r2SCAN+rVV10 on rescaled rev-vdW-DF2 geometries run on C54-TiSi2(111) slab with one N atom substituted at the Ti site 4.7 Å below its Si-terminated surface, N relaxes to an off-site position, axes chosen so that a < b < c (remark: the same calculation in rev-vdW-DF2 missed its lab check on pure metals; the clean surface is partly reconstructed) finished: E_form(N_Ti) with respect to NH3(g) − 3/2 H2(g) and solid Ti = 4.58 eV
RPBE on rescaled rev-vdW-DF2 geometries run on single substitutional N impurity in the surface plane of Pt(111), nitrogen relaxes away from the ideal site (remark: the same calculation in rev-vdW-DF2 missed its lab check on pure metals; metastable, as a structure with a displaced host atom lies lower) finished: E_form(N_Pt) with respect to NH3(g) − 3/2 H2(g) and solid Pt = 2.48 eV, energy of segregation from the corresponding site 4.6 Å deep to this site (negative if favorable) = -0.95 eV
rev-vdW-DF2 run on stepped Rh(211) with one Rh atom at a depth of 4.5 Å replaced by Cu (remark: this method missed its lab check on pure metals) finished: substitution energy E_sub (Cu on the Rh site, elemental solid reference states) = 0.42 eV
BEEF-vdW on rescaled rev-vdW-DF2 geometries run on Ge_Ir defect 0.3 Å beneath the Al/Ir-terminated (110) surface of IrAl (remark: the same calculation in rev-vdW-DF2 missed its lab check on pure metals) finished: substitution energy E_sub (Ge on the Ir site, elemental solid reference states) = 1.06 eV, energy of segregation from the corresponding site 4.4 Å deep to this site (negative if favorable) = -2.30 eV
rev-vdW-DF2 run on Ag_Rh defect 4.3 Å beneath the Al/Rh-terminated (110) surface of RhAl (remark: this method missed its lab check on pure metals) finished: substitution energy E_sub (Ag on the Rh site, elemental solid reference states) = 2.46 eV
RPBE on rescaled rev-vdW-DF2 geometries run on stepped Mo(321) with one Mo atom at a depth of 4.0 Å replaced by Zn (remark: the same calculation in rev-vdW-DF2 missed its lab check on pure metals) finished: substitution energy E_sub (Zn on the Mo site, elemental solid reference states) = 0.57 eV
rev-vdW-DF2 run on single substitutional As impurity in the surface plane of Ru(10-10) (remark: this method missed its lab check on pure metals) finished: E_form(As_Ru) with respect to AsH3(g) − 3/2 H2(g) and solid Ru = -2.62 eV, energy of segregation from the corresponding site 4.6 Å deep to this site (negative if favorable) = -2.71 eV
r²SCAN run on Ag on Zr's site in amorphous Cu50Zr50, mean over sites (remark: not checked against measurements; a learned potential made the glass; only 1 site gave a value) finished: E_sub with μ_Ag and μ_Zr set to the bulk elements = 0.42 eV
RPBE on rescaled rev-vdW-DF2 geometries run on RuSi(110) (CsCl prototype, Ru/Si termination) with C on one Si site 2.1 Å deep, carbon relaxes away from the ideal site (remark: the same calculation in rev-vdW-DF2 missed its lab check on pure metals) finished: formation energy of substitutional C at the Si site with respect to CH4(g) − 2 H2(g) and Si(s) = 4.40 eV, energy of segregation from the corresponding site 4.2 Å deep to this site (negative if favorable) = 0.08 eV
rev-vdW-DF2 run on N in place of one Al atom 2.3 Å below the Al-terminated θ-CuAl2(001) surface, N relaxes off the site (remark: this method missed its lab check on pure metals; metastable, as a structure with a displaced host atom lies lower) finished: E_form(N_Al) with respect to NH3(g) − 3/2 H2(g) and solid Al = 0.85 eV
rev-vdW-DF2 run on Pt in place of one Si atom in the top plane of the Si-terminated MnP-type RhSi(011) surface, c > a > b cell setting (remark: this method missed its lab check on pure metals) finished: substitution energy E_sub (Pt on the Si site, elemental solid reference states) = 2.04 eV, energy of segregation from the corresponding site 4.2 Å deep to this site (negative if favorable) = -0.98 eV
rev-vdW-DF2 run on Mo/Si-terminated tetragonal MoSi2(110) with one Mo atom at 4.6 Å depth replaced by Al (remark: this method missed its lab check on pure metals) finished: substitution energy E_sub (Al on the Mo site, elemental solid reference states) = 3.14 eV